Simulation summary

Formula  Space group  Method  Energy of mixing ΔE$_{mix}$ (reference states: SnGeSi$_8$ and PbGeSi$_8$, both in space group R3m) [meV per atom]
SnPbGe2Si16  Pm  GFN1-xTB (tight binding)  3.094